ZrRhPdCu (Pmmm)
functional: PET-OMat-S (machine-learned potential)
formation energy per atom: -0.6 eV per atom

monoclinic MgS$_2$Zn (Cm)
functional: r2SCAN
formation energy per atom: -1.3 eV per atom

cubic Ag$_3$CrSe$_4$ (P$\bar{4}$3m)
functional: MS2
remark: doubtful: it includes the strain energy of another functional's geometry
formation energy per atom: -0.1 eV per atom

BeAg2SnS4 (I-42m)
functional: PBEsol
formation energy per atom: -0.4 eV per atom

tetragonal Hf$_3$In$_2$Ru (P4/mmm)
functional: TM
formation energy per atom: -0.4 eV per atom

orthorhombic LaN$_2$OTa (Ima2)
functional: optB86b-vdW
remark: doubtful: it includes the strain energy of another functional's geometry
formation energy per atom: -2.2 eV per atom

rhombohedral La$_2$O$_6$PbSn (R$\bar{3}$)
functional: PBEsol
formation energy per atom: -2.4 eV per atom

trigonal BeMn$_2$O$_8$ (P$\bar{3}$m1)
functional: rVV10
formation energy per atom: -1.5 eV per atom

InSbO4 (Cmcm)
functional: r2SCAN
formation energy per atom: -1.5 eV per atom

orthorhombic S$_2$SeTeZn$_4$ (Amm2)
functional: SevenNet-0+D3(BJ) (machine-learned potential)
formation energy per atom: -0.7 eV per atom

rhombohedral MgSi$_2$ (R$\bar{3}$m)
functional: PBEsol
formation energy per atom: 0.0 eV per atom

tetragonal Al$_2$AsSb (P$\bar{4}$m2), superlattice with a 1 + 1 repeat
functional: RPA@r2SCAN
formation energy per atom: -0.5 eV per atom

hexagonal La$_2$Ni$_2$PSi (P$\bar{6}$m2)
functional: r2SCAN
formation energy per atom: -1.0 eV per atom

tetragonal Al$_3$Co$_4$Fe (P4/mmm)
functional: r2SCAN
formation energy per atom: -0.5 eV per atom

orthorhombic C$_2$GeSi$_9$ (Pmm2)
functional: rev-vdW-DF2
remark: doubtful: it includes the strain energy of another functional's geometry
formation energy per atom: 0.2 eV per atom

monoclinic MoS$_3$Se$_3$W$_2$ (Cm)
functional: HSE06+D3(BJ)
remark: doubtful: it includes the strain energy of another functional's geometry
formation energy per atom: -0.8 eV per atom

monoclinic Cu$_4$GeS$_8$SiZn$_2$ (Pm)
functional: HSE06
formation energy per atom: -0.6 eV per atom

rhombohedral Cd$_2$SeTe (R$\bar{3}$m)
functional: PET-MAD-S 1.6 (machine-learned potential)
formation energy per atom: -0.5 eV per atom

orthorhombic FIOPb$_2$ (Cmme)
functional: r2SCAN
formation energy per atom: -1.6 eV per atom

orthorhombic CHfNV (Pmn2$_1$)
functional: PBEsol
formation energy per atom: -0.8 eV per atom

Zr3Pt3Ge2C (I-4m2)
functional: r2SCAN+rVV10
formation energy per atom: -0.6 eV per atom

Ba2MgInAl6 (C222)
functional: rev-vdW-DF2
remark: doubtful: it includes the strain energy of another functional's geometry
formation energy per atom: -0.3 eV per atom

Y3LuZn2In2 (I4mm)
functional: HSE06
formation energy per atom: -0.5 eV per atom

triclinic Br$_3$Cl$_3$GaLuRb$_2$ (P1)
functional: HSE06
formation energy per atom: -1.9 eV per atom

NaTaO2 (P63/mmc)
functional: LDA
formation energy per atom: -2.6 eV per atom

cubic AuInPdTi (F$\bar{4}$3m)
functional: r2SCAN+D3(BJ)-ATM+SOC
formation energy per atom: -0.5 eV per atom

tetragonal N$_2$SZr$_2$ (I4/mmm)
functional: r2SCAN
formation energy per atom: -1.8 eV per atom

tetragonal CN$_3$TiW$_3$ (P4mm)
functional: PET-OMAD-S (machine-learned potential)
formation energy per atom: -0.5 eV per atom

tetragonal AlLaMgMn$_2$ (I$\bar{4}$m2)
functional: PET-OMat-S (machine-learned potential)
remark: doubtful: it relaxed to a cell whose proportions differ from the given one's by over 8%
formation energy per atom: 0.1 eV per atom

rhombohedral OSc$_2$Sn (R$\bar{3}$m)
functional: LDA
remark: doubtful: it includes the strain energy of another functional's geometry
formation energy per atom: -2.0 eV per atom

tetragonal dimanganese phosphide (I4/mcm)
functional: PBEsol
formation energy per atom: -0.4 eV per atom

rhombohedral C$_3$Ta$_2$TiV (R3m)
functional: SevenNet-0 (machine-learned potential)
formation energy per atom: -0.6 eV per atom